monoclinic Sc₈Ni₂Ir [C2/m]; r²SCAN; electric field gradient Vzz at Ni: -2.72 ×10²¹ V/m²; nickel electric field gradient (EFG) asymmetry parameter: 0.72; magnitude of e²qQ/h at the Ni site: 10.7 MHz; maximum nickel nuclear quadrupole resonance (NQR) frequency: 5.78 MHz
orthorhombic KCaBr₃ (potassium calcium bromide) [Cmcm]; r2SCAN+rVV10; electric field gradient Vzz at K: 0.31 ×10²¹ V/m²; potassium electric field gradient (EFG) asymmetry parameter: 0.56; magnitude of e²qQ/h at the K site: 0.454 MHz; maximum potassium nuclear quadrupole resonance (NQR) frequency: 0.239 MHz; electric field gradient Vzz at Ca: 0.64 ×10²¹ V/m²; calcium electric field gradient (EFG) asymmetry parameter: 0.47
Y10Mg3Ni [P63/mmc]; r²SCAN; electric field gradient Vzz at Mg: 0.12 ×10²¹ V/m²; magnesium electric field gradient (EFG) asymmetry parameter: 0.30; magnitude of e²qQ/h at the Mg site: 0.582 MHz; maximum magnesium nuclear quadrupole resonance (NQR) frequency: 0.172 MHz; electric field gradient Vzz at Ni: 8.28 ×10²¹ V/m²; nickel electric field gradient (EFG) asymmetry parameter: 0.00
cubic HfNbAl₄ [F4̄3m]; r²SCAN; electric field gradient Vzz at Hf: 0.00 ×10²¹ V/m²; electric field gradient Vzz at Nb: 0.00 ×10²¹ V/m²; electric field gradient Vzz at Al: 0.20 ×10²¹ V/m²; aluminum electric field gradient (EFG) asymmetry parameter: 0.00; magnitude of e²qQ/h at the Al site: 0.720 MHz; maximum aluminum nuclear quadrupole resonance (NQR) frequency: 0.216 MHz